Simulation summary

Hg2Pb5S4Se3 [R3m] was studied in r2SCAN, where its calculated minimum direct band gap equals 0.868 eV.
NaMg2AlSe4 [I-42m] was studied in PET-MAD-S 1.6 (machine-learned potential), where its atomic volume equals 26.4 Å3/atom.
ordered LaNiGe0.5Si0.5 [P-6m2] was studied in HSE06 (remark: doubtful: it includes the strain energy of another functional's geometry), where its formation energy per atom equals -0.73 eV/atom.
ZnAlGaSe3Te [P1] was studied in HSE06, where its calculated band-gap energy equals 2.57 eV.
Within HSE06, Al3PSb2 [Pmm2] is found to have a calculated band-gap energy of 1.04 eV.
Au3Ag [I4/mmm] was studied in optB86b-vdW, where its density of electronic states g(E) within roughly 0.2 eV on either side of the Fermi level equals 0.277 states/eV per atom and its mean Fermi speed equals 12.17 10⁵ m/s.
Within r2SCAN, Pb3MgSe4 [P4/mmm] is found to have an atomic volume of 27.7 Å3/atom.
Within r2SCAN, B1 lutetium monoselenide is found to have a density of electronic states g(E) within roughly 0.4 eV on either side of the Fermi level of 0.447 states/eV per atom and a highest zone-center phonon frequency of the computed cell of 187.6 cm⁻¹.
Within PBEsol, In2Al5As4Bi3 [R3m] is found to have a lowest ω_opt(Γ) (< 0 if imaginary) of 16.40 cm⁻¹.
Within r²SCAN+D3(BJ), ZnSiS3 [R-3] is found to have a calculated minimum direct band gap of 2.200 eV.
TaAl [P21/m] was studied in PET-OMAD-S (machine-learned potential), where its arithmetic mean of the Voigt and Reuss shear moduli equals 62.32 GPa, its Young's modulus E in the Hill approximation equals 164.8 GPa, its polycrystalline Poisson's ratio ν (Hill average) equals 0.322, its isotropic aggregate VP equals 4.737 km s⁻¹, its transverse wave speed cT in a polycrystalline solid equals 2.427 km s⁻¹ and its elastic Debye temperature θD equals 319.1 K.
Within PBEsol, ordered Ba1.5Sr0.5HfSe4 [C2] is found to have a formation energy per atom of -1.66 eV/atom.
CsRbTe [F-43m] was studied in HSE06, where its atomic volume equals 56.3 Å3/atom.
Sb2Ga3BP6 [Pmm2] was studied in vdW-DF2, where its formation energy per atom equals 0.02 eV/atom.
Within AM05, TaNbC2 [Pmmn] is found to have a density of electronic states g(E) within roughly 0.2 eV on either side of the Fermi level of 0.326 states/eV per atom.
Within r2SCAN, MgHgTe2 [I-42d] (at 1 GPa) is found to have an atomic volume of 33.8 Å3/atom.